DFT results

Formula, Symmetry, Functional, Average volume per atom [Å³ per atom]
trigonal HfPt3S8, "P-3m1, No. 164", SCAN+rVV10, 19.4